DFT results

[DFT-PBEsol] β-Si3N4(0001) with 6.0 NH2 and 6.0 NH per nm², band of the rock of CH3 bonded to Si (2 modes per cell) at the reacting site after the step N-H* + SiMe2(NMe2)2 → N-SiMe(NMe2)2* + CH4, 1.5 nm² cell (remark: not checked against measurements; the product may have lower forms): IR band intensity per simulation cell (electric field along the surface normal) = 15 km/mol
[rev-vdW-DF2] amorphous SiO₂ slab bearing 4.1 OH per square nanometer of surface, band of the antisymmetric deformation of CH3 bonded to Si (4 modes per cell) at the reacting site after the step O-H* + SiMe3(NMe2) → O-SiMe2(NMe2)* + CH4, 1.5 nm² cell (remark: not checked against measurements; one small patch, and a learned potential made the glass; the product may have lower forms): IR band intensity per simulation cell (electric field along the surface normal) = 10 km/mol
[DFT-PBEsol] otherwise H-covered Si(110), band of the symmetric Ge-H stretch of GeH3 bonded to Si (one mode per cell) at the reacting site before the step GeH3* → GeH* + H2(g) (at two bonded surface atoms (Si-GeH3 and Si-H)), 1.3 nm² cell (remark: not checked against measurements; rough, from few k-points): integrated IR absorption intensity per cell, summed over both in-plane polarisations = 0.4 km/mol